First-principles data

Ca4Sc4Ga2O13 [I-42m] by hybrid DFT (HSE06) (remark: doubtful: it includes the strain energy of another functional's geometry) -> energy of mixing from Ca4Sc6O13 and Ca4Ga6O13 in the I-43m structure 2.540 meV/atom